DFT results

| Formula | System | Method | Remark | Quadrupole coupling C_Q of ¹¹⁵In [MHz] | Field-gradient asymmetry η |
|---|---|---|---|---|---|
| amorphous In-Ga-Zn-O (In:Ga:Zn = 5:1:3) | In atom (bonded to 5 O; to 4 O without the defect; 3.59 Å from the defect) at an O vacancy with one H 3.0 Å away (charge -1; as H on metal; the missing O was bonded to 1 Ga and 2 Zn; the metals nearest to the vacant site are Ga at 1.6 Å, Zn at 1.7 Å, Zn at 2.0 Å, Zn at 3.0 Å and Zn at 3.2 Å) | r2SCAN | such values missed their lab check, which had only other elements; a learned potential made the glass; it may ionize in a larger cell; metals trap two of the electrons, and in HSE06 such forms are almost never as stable as charge +1; the sign means little, as η is near 1 | 271 | 0.92 |